Crystal & Case & Theory & Remark & Result \\
\hline
Si(OH)$_3$–OSi(OH)$_3$ + H2O (aqueous Si–O cleavage, SiO$_2$ cluster model) & 6 further explicit waters, in pure water, associative path & ωB97M-V/SMD//B3LYP-D4 & this method missed its lab check; in ωB97M-V/SMD it lies below a neighboring minimum, so is no barrier from that side & Gibbs energy of the first transition state relative to the separated reactants (Si-O forms, 25 °C) 38.2 kJ/mol; Gibbs energy of the second transition state relative to the separated reactants (H transfer, 25 °C) 60.1 kJ/mol; Gibbs energy of the third transition state relative to the separated reactants (H transfer, 25 °C) 62.3 kJ/mol; Gibbs energy of the fourth transition state relative to the separated reactants (Si-O breaks, 25 °C) 57.8 kJ/mol \\
protonolysis reaction MoH(O)$_2$I(g) + H$_2$(g) → MoH$_2$(O)$_2$(g) + HI(g) & - & r2SCAN-D4//ωB97X-D3(BJ) & the same calculation in ωB97M-V missed its lab check on transition metals' reaction enthalpies & reaction enthalpy at 298 K 147.6 kJ/mol \\